Simulation summary

Task: estimate the r2SCAN result for CaSr3Sb4N4 (space group Cm, #8).
Answer: mean Ca–neighbor distance (4 nearest neighbors) 2.492 Å and mean Sr–neighbor distance (4 nearest neighbors) 2.620 Å